Simulation summary

- C1 Ge1 Si2 (space group P3m1), (11-20) face, 5.2 Å thick layer: DFT-PBE average nearest-neighbour interatomic distance 2.003 Å, film thickness measured between the outermost atomic centers 4.649 Å, shortest interatomic contact 1.799 Å